Computed values

conversion of surface-bound cyclo[CH(O)CHCHCHCH] to cyclo[CCHCH(O)CHCH] by O adatoms, with OH* as co-product, on Ir(100) by rev-vdW-DF2 (remark: not checked against measurements) -> reaction energy at infinite separation of the adsorbed species 0.27 eV
silicon oxycarbide (amorphous, 9 at% C, 0 at% H, model formula Si42C10O64), reaction Si-O + H2S → Si-SH + H-O of one molecule with one Si-O bond, mean over 3 typical bonds by rev-vdW-DF2 on r2SCAN+rVV10 geometries (remark: the same calculation in r2SCAN+rVV10 missed its lab check on reaction energies; the glass is a bond-switching model) -> energy of reaction from the separated gas molecule and glass, negative when energetically favored 1.65 eV
CH3CH2CH2C* dissociation to CH3CH2CHC* + H* over Si-terminated HfSi(210) (lattice constants b < c < a) by r2SCAN+rVV10//rev-vdW-DF2 (remark: not checked against measurements) -> reaction energy at infinite separation of the adsorbed species 0.19 eV
Al(Me-amd)Cl2(ads) → AlCl2(ads) + Me-amd(ads) on Al-terminated NiAl(100), Me-amd: N,N'-dimethylacetamidinate by rev-vdW-DF2 (remark: this method puts whole depositions too far uphill) -> reaction energy at infinite separation of the adsorbed species 0.42 eV
reaction Rh(MeCp)(chd)* + O* → Rh(MeCp)* + cyclo[CH(O)CHCH2CH2CHCH]* on Rh(100), chd: 1,3-cyclohexadiene by optB88-vdW//rev-vdW-DF2 (remark: this method puts whole depositions too far uphill; an adsorbed state has a lower form, perhaps behind a barrier; a ligand is bound by another atom than usual; an adsorbate's ring lies on the surface, and has nearly left its metal) -> reaction energy at infinite separation of the adsorbed species -2.21 eV
Si0.5Ge0.5(100)-(2×1), with one H on each dimer atom, etch step (*Ge)GeH3 + *Ge-H → *Ge + *Ge + GeH4(g) (GeH4 leaving, with a neighbour's H; once the site has reacted with 2 H2), 1.22 nm² cell by HSE06-D3(BJ)//r2SCAN+rVV10 with a ωB97M-V cluster correction (remark: not checked against measurements; may include the relief of strain in an etched pit; one random arrangement of the alloy) -> E(adsorbed products) − E(reactants), before desorption 1.45 eV
the reaction AlH3(N(CH3)3)* → AlH2(N(CH3)3)* + H* on Al-terminated D023-ZrAl3(110) by r2SCAN+rVV10//rev-vdW-DF2 (remark: this method puts whole depositions too far uphill) -> reaction energy at infinite separation of the adsorbed species -0.12 eV
the reaction CFO* → CO* + F* on Pt(111) by RPBE//rev-vdW-DF2 (remark: not checked against measurements) -> reaction energy at infinite separation of the adsorbed species -0.06 eV
H transfer to the surface (SiH2I2* → SiHI2* + H*) on the Si-terminated (112) slab of tetragonal WSi2 with a preadsorbed O layer of 12.9 atoms nm⁻², 1.24 nm² cell by r2SCAN+rVV10//rev-vdW-DF2 (remark: not checked against measurements; the surface itself rearranges; it may split as it lands; may include a further rebuilding of the surface) -> reaction energy at infinite separation of the adsorbed species -0.38 eV
reaction Mo(CH2CHCH2)Cp(CO)2* + H* → MoCp(CO)2* + CH3CHCH2* on Mo(111) by optB88-vdW//rev-vdW-DF2 (remark: this method puts whole depositions too far uphill) -> reaction energy at infinite separation of the adsorbed species -0.28 eV
Ge(001)-(2×1):H surface, apart from the reacting sites, reaction SiH2Cl* + H* → SiH2* + HCl(g) (elimination from an adsorbed fragment; the group's Cl leaves with the other site's H) at the two atoms of one dimer (Ge-SiH2Cl and Ge-H), 2.56 nm² cell by RPBE//r2SCAN+rVV10 (remark: not checked against measurements) -> reaction energy to the separated products at the best site found 1.65 eV
the reaction NH3* + Cl* → NH2* + HCl* on Al/Cu-terminated θ-CuAl2(101) by r2SCAN+rVV10//rev-vdW-DF2 (remark: not checked against measurements) -> reaction energy at infinite separation of the adsorbed species 1.36 eV
reaction SiH3CH3* → CH3* + SiH3* on Si-terminated IrSi(011) (axes b < a < c) precovered with 8.9 CH3 per nm², 1.57 nm² cell by rev-vdW-DF2 (remark: not checked against measurements; the layer rearranges into a lower form than its reference; the layer has a lower arrangement that the search missed) -> reaction energy at infinite separation of the adsorbed species 0.21 eV
dissociation of surface-bound cyclo[C(CH)CCHCHCH] into cyclo[C(CH)CCCHCH]* and H* on Ni2Al3(10-11) terminated by Al by RPBE//rev-vdW-DF2 (remark: not checked against measurements) -> reaction energy at infinite separation of the adsorbed species 0.13 eV
3/4-ML F-covered GaN(0001) (ML = one F per top Ga), ligand transfer F* + SiCl4 → Cl* + SiFCl3, which hands Cl to a top Ga atom (originally bonded to 3 N and 3 F), 1.40 nm² cell by RPBE//r2SCAN+rVV10 (remark: not checked against measurements; other bonds change too; the polar slab has an unscreened field) -> ΔE_rxn (separated reactants → separated products) -0.48 eV, reaction energy before product desorption, relative to the separated reactants -0.05 eV, desorption energy of the volatile product -0.43 eV
bare m-ZrO2(-111) surface, ligand transfer O* + BF3 → O-BF2* + F*, which hands F to a top Zr atom (originally bonded to 6 O), 1.33 nm² cell by rev-vdW-DF2//r2SCAN+rVV10 (remark: not checked against measurements; the ligand ends on another atom) -> energy of reaction, separated reactants to product -1.89 eV, energy change of reaction from isolated reactants to product, best site found -1.95 eV
the reaction AlH(N(CH3)3)* → AlH* + N(CH3)3* on Al/Cu-terminated η2-CuAl(001) (axes b < c < a) by RPBE//rev-vdW-DF2 (remark: this method puts whole depositions too far uphill) -> reaction energy at infinite separation of the adsorbed species 0.05 eV
hydrogen-covered 4H-SiC(0001), reaction SiH2(g) + H* → SiH3* (insertion in a surface bond) at a surface Si atom, 0.98 nm² cell by RPBE//r2SCAN+rVV10 (remark: not checked against measurements; a structure isn't fully relaxed) -> product energy referenced to the separated reactants, at the energetically preferred site found -2.01 eV
hydroxylated rutile SnO2(110) with terminal OH at 4.7 nm⁻² and bridging OH at 4.7 nm⁻², reaction O-Sn(NMe2)3* + O → O-SnO(NMe2)2* + NMe2 (ligand's substitution by a radical; following O-H* + Sn(NMe2)4 → O-Sn(NMe2)3* + HNMe2; the grafted Sn is bonded to one O and one OH of the surface), 1.29 nm² cell by r2SCAN+rVV10 (remark: not checked against measurements; sensitive to the slab's thickness; the starting surface has a lower form) -> ΔE_rxn from the separated reactants to the separated products -1.69 eV
decomposition of adsorbed CHCCHCO to adsorbed CHCCH and adsorbed CO on Al/Ru-terminated RuAl(110) by r2SCAN+rVV10//rev-vdW-DF2 (remark: not checked against measurements; the slab's lower magnetic state isn't used) -> reaction energy at infinite separation of the adsorbed species -0.20 eV
elementary step *Co(CH3NC(CH3)NCH2)(Me-amd) → *Co(Me-amd) + *CH3NC(CH3)NCH2 over Co/Si-terminated CoSi2(110), Me-amd: N,N'-dimethylacetamidinate by r2SCAN+rVV10//rev-vdW-DF2 (remark: this method puts whole depositions too far uphill) -> reaction energy at infinite separation of the adsorbed species -2.36 eV
transfer of one phosphorus atom from adsorbed MoP(PF3) to the Mo/N-terminated β-Mo2N(001) surface to leave adsorbed Mo(PF3) by r2SCAN+rVV10//rev-vdW-DF2 (remark: this method puts whole depositions too far uphill) -> reaction energy at infinite separation of the adsorbed species 0.26 eV
diamond(111) otherwise covered with H, reaction CH3* + H* → CH4(g) (recombinative desorption) at two neighbouring top atoms (C-CH3 and C-H), 0.88 nm² cell by RPBE//r2SCAN+rVV10 (remark: not checked against measurements) -> E(separated products) − E(initial state) 2.44 eV
Si32P4O74 supercell representing PSG with Si/P = 8, reaction P-O + HBr → P-Br + H-O of one molecule with one P-O bond, at one 1.6 Å bond picked for a low transition state, with the attacked P bonded to 4 O, and the leaving O to 2 P at an angle of 133° to the bond by r2SCAN on r2SCAN+rVV10 geometries (remark: the same calculation in r2SCAN+rVV10 missed its lab check on reaction energies; the glass is a bond-switching model) -> energy of reaction from the separated gas molecule and glass, negative when energetically favored 1.21 eV